{"formula": "monoclinic NpIn3Sc2Se6", "sg": "#12", "xc": "r2SCAN+rVV10", "mean energy of the filled neptunium 5f states measured from the valence band edge [eV]": -0.87, "number of electrons in occupied 4p states per Se atom": 4.6, "mean energy of the filled selenium 4p states measured from the valence band edge [eV]": -3.37}
{"formula": "hexagonal Ti5CSb3", "sg": "#193", "xc": "r2SCAN", "plasma frequency [eV]": 1.98, "√⟨v_F²⟩ [×10⁵ m/s]": 1.69, "figure of merit ρ0λ [×10⁻¹⁶ Ω m²]": 23.3, "lowest Drude plasma frequency [eV]": 1.78, "max. plasma freq. [eV]": 2.32, "ρλ product along the best axis [×10⁻¹⁶ Ω m²]": 17.9}
{"formula": "monoclinic PaLa2K2S6", "sg": "#12", "xc": "r2SCAN+rVV10", "number of electrons in occupied 3p states per K atom": 6.0, "mean energy of the filled potassium 3p states measured from the valence band edge [eV]": -14.73, "number of electrons in occupied 5d states per La atom": 1.7, "number of electrons in occupied 4f states per La atom": 0.2, "mean energy of the filled lanthanum 4f states measured from the valence band edge [eV]": -2.83, "number of electrons in occupied 6d states per Pa atom": 2.3}
{"formula": "tetragonal Nb3Ta4Hf", "sg": "#123", "xc": "r2SCAN", "worst-axis resistivity scaling figure of merit ρ0 × λ [×10⁻¹⁶ Ω m²]": 5.63}
{"formula": "Rb6(AsF6)F6", "sg": "R-3", "xc": "HSE06", "max. abs. magnetic moment per F atom (within atomic spheres) [μ_B]": 0.17}
{"formula": "rhombohedral niobium(IV) telluride (NbTe2)", "sg": "#160", "xc": "r2SCAN+rVV10", "average partial charge on niobium by Bader partitioning [e]": 1.21, "average partial charge on tellurium by Bader partitioning [e]": -0.61}
{"formula": "V2RuC", "sg": "R-3m", "xc": "r2SCAN", "formation energy [eV per atom]": -0.5}
{"formula": "cubic ReErSr2O6", "sg": "#225", "xc": "r2SCAN", "average partial charge on strontium by Bader partitioning [e]": 1.64, "average partial charge on erbium by Bader partitioning [e]": 2.13, "average partial charge on rhenium by Bader partitioning [e]": 2.60, "average partial charge on oxygen by Bader partitioning [e]": -1.34}